Simulation summary

crystal  functional  remark  local spin moment on Er [μ_B]  lab value
hcp erbium  MS2  4f moments left out  0.00  ordered moment = 9 μB (hcp, for Er, neutron diffraction)